DFT results

crystal & symmetry & case & method & remark & result \\
\hline
alpha-Al$_2$O$_3$ & R-3c, #167 & zinc–zirconium complex ($\mathrm{Zn_{Al}}$–$\mathrm{Zr_{Al}}$), in its lowest form at each charge & HSE & the supercell may bias an open shell's anisotropy; not checked against measurements & minimum principal component of the elastic dipole tensor, charge state +1, Fermi level at the valence band maximum (positive for expansion) 23.6 eV; second-largest principal value of the elastic dipole tensor P$_{ij}$ at q = +1 with the Fermi level at the valence band edge (positive sign for expansion) 25.9 eV; largest principal value of the elastic dipole tensor in charge state +1 with the Fermi level at the VBM (positive for lattice expansion) 28.2 eV \\
HfO2 & Pca21 & S on O's site next to a vacancy of O, in the lowest form on its migration path & GGA-PBEsol & a rival form or path lies close; not checked against measurements & minimum principal component of the elastic dipole tensor for q = 0 (positive = expansive) -1.9 eV; median of the three elastic dipole tensor eigenvalues for the defect with charge 0 (positive when the crystal tends to expand) 7.4 eV; largest principal value of the elastic dipole tensor in charge state 0 (positive for lattice expansion) 19.6 eV \\
3C-SiC & - & tellurium–vacancy complex ($\mathrm{Te_{Si}}$–$\mathrm{V_{Si}}$), in the lowest form on its migration path & DD-r2SCAN & a rival form or path lies close; not checked against measurements & minimum principal component of the elastic dipole tensor, charge state +1, Fermi level at the valence band maximum (positive for expansion) -24.7 eV; second-largest principal value of the elastic dipole tensor P$_{ij}$ at q = +1 with the Fermi level at the valence band edge (positive sign for expansion) 4.1 eV; largest principal value of the elastic dipole tensor in charge state +1 with the Fermi level at the VBM (positive for lattice expansion) 13.2 eV \\
diamond cubic Si & - & bismuth–silicon complex ($\mathrm{Bi_{Si}}$–$\mathrm{Si_{i}}$), in its lowest form at each charge & r²SCAN & - & minimum principal component of the elastic dipole tensor, charge state -1, Fermi level at the valence band maximum (positive for expansion) 6.5 eV; second-largest principal value of the elastic dipole tensor P$_{ij}$ at q = -1 with the Fermi level at the valence band edge (positive sign for expansion) 7.0 eV; largest principal value of the elastic dipole tensor in charge state -1 with the Fermi level at the VBM (positive for lattice expansion) 31.8 eV \\